Q: What does r²SCAN give for ordered Mg0.5Cd0.5GeP2 (I-4, No. 82) (at 600 K)?
A: The heat-carrier mean free path (median) is 120 nm, the median vg (heat carriers) is 2.7 km s⁻¹ and the median τ of heat-carrying phonons is 37 ps.

Task: estimate the r2SCAN+rVV10 result for KPb2Cl5 (P21/c).
Answer: single-axis rms displacement u_rms (K, 0 K) 0.069 Å, single-axis rms displacement u_rms (Pb, 0 K) 0.041 Å and single-axis rms displacement u_rms (Cl, 0 K) 0.064 Å